DFT results

compound; symmetry; functional; remark; result
PdZn2In; Cmcm, #63; r2SCAN; -; "width of hyperbolic range 0.00 eV; mean interband ε2 from 800 to 2500 nm 39"
Ba3Au8Zn3; C2/m, #12; r2SCAN; -; "mean Bader basin volume (Ba) 24.6 Å³; mean Bader basin volume (Au) 25.9 Å³; mean Bader basin volume (Zn) 15.1 Å³"
YCo2GeP; I4mm; r2SCAN; -; "nearest neighbours (Co–P) 2.21 Å; nearest neighbours (Co–Ge) 2.33 Å; nearest neighbours (Y–Co) 3.02 Å"
V2NiAu; P4/mmm, #123; r2SCAN; With all its spins parallel, the crystal lies 69 meV per spin above this order in r2SCAN, which is far less than in the model. So its spins don't follow the model, and none of these values can be relied on; "Neel temperature 553 K; mean field temperature 779 K; Curie Weiss temperature -1070 K; magnon bandwidth 257 meV; fastest magnon speed 78 km/s"